DFT results

adsorbed Al(C$_2$H$_5$)F$_2$ on Al-terminated Al$_3$Ta(110) / rev-vdW-DF2 / shortest adsorbate-to-substrate Al–Ta bond distance: 2.82 Å / shortest adsorbate-surface Al-Al bond length: 2.85 Å / shortest adsorbate-to-substrate F–Al bond distance: 1.89 Å / Al-C bond length of the adsorbed species: 1.97 Å / d(C–C) in the adsorbate: 1.53 Å / Al-F bond length of the adsorbed species: 1.86 Å